{"formula": "Y₄AuZn₂Al intermetallic", "sg": "R-3m", "xc": "DFT (r2SCAN)", "mean Bader charge on yttrium atoms [e]": 1.53, "mean Bader charge on gold atoms [e]": -2.20, "mean Bader charge on zinc atoms [e]": -1.22, "mean Bader charge on aluminum atoms [e]": -1.50}
{"formula": "Ca2YHfAs4", "sg": "P2/m", "xc": "DFT (r2SCAN)", "mean Bader charge on calcium atoms [e]": 1.43, "mean Bader charge on yttrium atoms [e]": 1.80, "mean Bader charge on hafnium atoms [e]": 1.89, "mean Bader charge on arsenic atoms [e]": -1.64}
{"formula": "Mg(VO)₂(PO₄)₂", "sg": "C2/m", "xc": "r2SCAN+U", "mean Bader charge on magnesium atoms [e]": 1.78, "mean Bader charge on vanadium atoms [e]": 2.19, "mean Bader charge on phosphorus atoms [e]": 3.89, "mean Bader charge on oxygen atoms [e]": -1.39}
{"formula": "strontium niobium oxide SrNb₇O₉", "sg": "P4/mmm", "xc": "DFT (r2SCAN)", "mean Bader charge on strontium atoms [e]": 1.68, "mean Bader charge on niobium atoms [e]": 1.46, "mean Bader charge on oxygen atoms [e]": -1.32}
{"formula": "Y3ZnS", "sg": "Pnma", "xc": "r2SCAN+rVV10", "mean Bader charge on yttrium atoms [e]": 1.32, "mean Bader charge on zinc atoms [e]": -2.15, "mean Bader charge on sulfur atoms [e]": -1.82}
{"formula": "BaSb₂O₄", "sg": "C2/m", "xc": "r2SCAN+rVV10", "mean Bader charge on barium atoms [e]": 1.62, "mean Bader charge on antimony atoms [e]": 1.86, "mean Bader charge on oxygen atoms [e]": -1.33}
{"formula": "PaTe₂Br₂", "sg": "C2/m", "xc": "r2SCAN+rVV10", "mean Bader charge on protactinium atoms [e]": 2.04, "mean Bader charge on tellurium atoms [e]": -0.42, "mean Bader charge on bromine atoms [e]": -0.60}
{"formula": "silver cobalt plutonium chloride AgCoPuCl₆", "sg": "P-31c", "xc": "r2SCAN+U", "mean Bader charge on silver atoms [e]": 0.67, "mean Bader charge on cobalt atoms [e]": 1.28, "mean Bader charge on plutonium atoms [e]": 2.07, "mean Bader charge on chlorine atoms [e]": -0.67}
{"formula": "MgGa₂Al₂ intermetallic", "sg": "C2/c", "xc": "DFT (r2SCAN)", "mean Bader charge on magnesium atoms [e]": 1.54, "mean Bader charge on gallium atoms [e]": -0.90, "mean Bader charge on aluminum atoms [e]": 0.13}
{"formula": "C₁₁H₈BrHgI₂N₃O", "sg": "C2/m", "xc": "r2SCAN+rVV10", "mean Bader charge on bromine atoms [e]": -0.09}
{"formula": "Ag₂Br₄Cl", "sg": "C2/m", "xc": "r2SCAN+rVV10", "mean Bader charge on silver atoms [e]": 0.62, "mean Bader charge on bromine atoms [e]": -0.20, "mean Bader charge on chlorine atoms [e]": -0.44}
{"formula": "yttrium cobalt silicide Y₃Co₂Si₄", "sg": "C2/m", "xc": "DFT (r2SCAN)", "mean Bader charge on yttrium atoms [e]": 1.61, "mean Bader charge on cobalt atoms [e]": -0.70, "mean Bader charge on silicon atoms [e]": -0.86}
{"formula": "ZrAu₄Zn₃ intermetallic", "sg": "R-3m", "xc": "DFT (r2SCAN)", "mean Bader charge on zirconium atoms [e]": 1.82, "mean Bader charge on gold atoms [e]": -0.86, "mean Bader charge on zinc atoms [e]": 0.53}
{"formula": "C₄H₆HgN₈", "sg": "I4₁/a", "xc": "r2SCAN+rVV10", "mean Bader charge on mercury atoms [e]": 1.02, "mean Bader charge on carbon atoms [e]": 0.55, "mean Bader charge on nitrogen atoms [e]": -0.45, "mean Bader charge on hydrogen atoms [e]": 0.07}
{"formula": "Nb₆CoRu intermetallic", "sg": "Pm-3", "xc": "DFT (r2SCAN)", "mean Bader charge on niobium atoms [e]": 0.49, "mean Bader charge on cobalt atoms [e]": -1.16, "mean Bader charge on ruthenium atoms [e]": -1.78}
{"formula": "GdGa intermetallic", "sg": "Cmcm", "xc": "DFT (r2SCAN)", "mean Bader charge on gadolinium atoms [e]": 1.34, "mean Bader charge on gallium atoms [e]": -1.34}